With HSE06 on r2SCAN geometries, we obtain for a Zn atom (bonded to 4 O; 3.39 Å from the defect) at an O vacancy holding one H (charge +1; as H on metal; the missing O was bonded to 4 Zn; nearest metals Zn at 1.9 Å, Zn at 2.0 Å, Zn at 2.0 Å, Zn at 2.6 Å and In at 3.0 Å) in indium zinc oxide (amorphous, 1 In per 5 Zn) (remark: such values missed their lab check; a learned potential made the glass) a quadrupole coupling C_Q of ⁶⁷Zn of 19.3 MHz. With HSE06 on r2SCAN geometries, we obtain for a Zn atom (bonded to 4 O; 3.08 Å from the defect) at an O vacancy holding one H (charge -1; as H on metal; the missing O was bonded to 1 In and 3 Zn; nearest metals Zn at 1.3 Å, In at 2.0 Å, Zn at 2.1 Å, Zn at 2.3 Å and Zn at 3.1 Å) in indium zinc oxide (amorphous, 1 In per 3 Zn) (remark: such values missed their lab check; a learned potential made the glass; it may ionize in a larger cell; metals trap two of the electrons, and in HSE06 such forms are almost never as stable as charge +1) a quadrupole coupling C_Q of ⁶⁷Zn of 15.2 MHz. Calculations on a Zn atom (bonded to 4 O; 3.45 Å from the defect) at interstitial H (charge -1; as a hydroxyl; nearest metals Zn at 2.2 Å, Zn at 2.4 Å, Zn at 2.4 Å, Zn at 2.5 Å and Zn at 2.6 Å) in amorphous Ga-Zn oxide (Ga:Zn = 1:2) with r2SCAN meta-GGA (remark: such values missed their lab check; a learned potential made the glass; metals trap two of the electrons, and in HSE06 such forms are almost never as stable as charge +1; includes a lasting rearrangement of the glass) yield a quadrupole coupling C_Q of ⁶⁷Zn of 23.7 MHz and a field-gradient asymmetry η of 0.76. Calculations on a Zn atom (bonded to 4 O; 3.92 Å from the defect) at interstitial H (charge +1; as a hydroxyl; nearest metals Zn at 2.4 Å, Zn at 2.4 Å, Zn at 2.5 Å, Zn at 2.6 Å and Zn at 2.8 Å) in gallium zinc oxide (amorphous, 1 Ga per 5 Zn) with LAK on r2SCAN geometries (remark: such values missed their lab check; a learned potential made the glass; includes a lasting rearrangement of the glass; the sign means little, as η is near 1) yield a quadrupole coupling C_Q of ⁶⁷Zn of 18.0 MHz. Calculations on a Zn atom (bonded to 4 O; 2.41 Å from the defect) at interstitial H (charge -1; as a hydroxyl; nearest metals Zn at 2.4 Å, Zn at 2.5 Å, Zn at 2.5 Å, Zn at 2.5 Å and In at 3.1 Å) in indium zinc oxide (amorphous, 1 In per 2 Zn) with HSE06 on r2SCAN geometries (remark: such values missed their lab check; a learned potential made the glass; it may ionize in a larger cell; metals trap two of the electrons, and in HSE06 such forms are almost never as stable as charge +1; includes a lasting rearrangement of the glass) yield a quadrupole coupling C_Q of ⁶⁷Zn of -19.6 MHz. Calculations on a Zn atom (neighbours O at 1.89, 1.94, 1.97 and 2.09 Å; nearest metal Zn at 2.90 Å; 3.49 Å from the defect) at an O vacancy (charge +2; the missing O was bonded to 1 Ga and 3 Zn; nearest metals Ga at 2.1 Å, Zn at 2.7 Å, Zn at 2.8 Å, Zn at 2.9 Å and Ga at 3.2 Å) in gallium zinc oxide (amorphous, 1 Ga per 1 Zn) with r2SCAN meta-GGA (remark: such values missed their lab check; a learned potential made the glass; includes a lasting rearrangement of the glass) yield a quadrupole coupling C_Q of ⁶⁷Zn of 16.3 MHz and a field-gradient asymmetry η of 0.17. Calculations on a Zn atom (bonded to 4 O; to 5 O without the defect; 2.47 Å from the defect) at an O vacancy holding two H (charge 0; as two H on metals; the missing O was bonded to 3 In and 1 Zn; nearest metals In at 2.0 Å, In at 2.1 Å, Zn at 2.5 Å, In at 2.6 Å and Zn at 3.2 Å) in amorphous In-Ga-Zn oxide (In:Ga:Zn = 2:1:3) with LAK on r2SCAN geometries (remark: such values missed their lab check; a learned potential made the glass) yield a quadrupole coupling C_Q of ⁶⁷Zn of 21.7 MHz.